monoclinic C21H17AsO (P2_1, monoclinic) by r²SCAN+rVV10 -> mean electron effective mass 6.00 electron masses
tetragonal ordered PbZr0.25Ti0.75O3 (I4mm, tetragonal) by r2SCAN -> mean Bader charge (Pb) 1.42 e, mean Bader charge (Zr) 2.63 e, mean Bader charge (Ti) 2.30 e, mean Bader charge (O) -1.27 e
monoclinic scandium dioxide (C2/m, monoclinic) by r2SCAN -> gap slope with pressure 17.3 meV/GPa, calculated gap slope with log volume -3.29 eV, calculated least direct gap slope with log volume -3.00 eV, hydrostatic bulk modulus 190 GPa
rhombohedral Mo3V3Ge2 (R32, rhombohedral) by r2SCAN -> mean Bader charge (V) 0.80 e, mean Bader charge (Mo) -0.17 e, mean Bader charge (Ge) -0.94 e
SrLa2Au3 (P4/mmm) by r2SCAN -> states at Fermi level with spin-orbit coupling 0.71 per eV per atom
tetragonal Al3NiSc4 (P4/mmm, tetragonal) by r2SCAN -> reflectance (450 nm) 50 %, reflectance (550 nm) 54 %, reflectance (633 nm) 56 %, reflectance (650 nm) 57 %
orthorhombic Nd2BaS4 (Pnma, orthorhombic) by r²SCAN+rVV10 -> electron mass (along b) 0.45 m_e, electron mass (along c) 0.58 m_e, electron mass (along a) 0.85 m_e
triclinic SnHf3Sr4O12 (P-1, triclinic) by r2SCAN -> elastic constant (C11) 283 GPa, elastic constant (C12) 115 GPa, elastic constant (C13) 107 GPa, elastic constant (C22) 284 GPa, elastic constant (C23) 93.7 GPa, elastic constant (C33) 301 GPa
monoclinic rubidium zinc bromide (P2_1/c, monoclinic) by r²SCAN+rVV10 -> gap slope with pressure 51.6 meV/GPa, calculated gap slope with log volume -0.79 eV, calculated least direct gap slope with log volume -0.79 eV, hydrostatic bulk modulus 15.3 GPa
rhombohedral Zn2Ag2KCl7 (R32, rhombohedral) by r²SCAN+rVV10 -> mean Bader charge (K) 0.87 e, mean Bader charge (Ag) 0.59 e, mean Bader charge (Zn) 1.20 e, mean Bader charge (Cl) -0.63 e
tetragonal ZrCrF6 (I4/mmm, tetragonal) by r²SCAN+U -> energy above hull 37 meV/atom, density 3.06 g/cm³
monoclinic Ga3Mn4Hf2C3 (C2/c, monoclinic) by r2SCAN -> states at Fermi level with spin-orbit coupling 0.36 per eV per atom
orthorhombic GaInAgZr (Pmmm, orthorhombic) by r2SCAN -> formation energy -0.3 eV per atom
Ag5CuCl8 (I-4) by HSE06 -> calculated band gap 0.0 eV
orthorhombic SnLa (Cmmm, orthorhombic) by r2SCAN -> nearest neighbours (Sn–Sn) 3.12 Å, nearest neighbours (La–Sn) 3.45 Å
tetragonal AlY2Ca (P4/mmm, tetragonal) by r2SCAN -> field gradient Vzz (Al) -2.12 ×10²¹ V/m², field gradient's asymmetry (Al) 0.00, quadrupole coupling size (Al) 7.51 MHz, highest NQR line (Al) 2.25 MHz